{"formula": "MgO4Zn3", "sg": "P3m1", "case": "biaxially strained by -1% in the (10-10) plane", "xc": "rigid-ion Morse (force field)", "energy relative to the unstrained cell [meV/atom]": 1.044, "mean in-plane stress, positive in tension [GPa]": -1.413}
{"formula": "Al2GaInP4", "sg": "R3m", "case": "-3% biaxial (0001) strain at constant perpendicular cell length", "xc": "PET-OMAD-S (machine-learned potential)", "energy relative to the unstrained cell [meV/atom]": 23.87, "mean in-plane stress, positive in tension [GPa]": -6.301}